{"compound": "Co4Ru3Ge2Si2", "space_group": "P3m1", "system": "substitutional iron impurity at the ruthenium site (Fe_Ru) (7-fold site), 1-in-9 replacement", "method": "DFT-r2SCAN", "lattice parameter along the a axis [Å]": 3.941, "length of lattice vector c [Å]": 10.54, "average nearest-neighbor distance at the 7-coordinate dopant site [Å]": 2.407, "atomic volume change ΔΩ/Ω0 [%]": -0.560}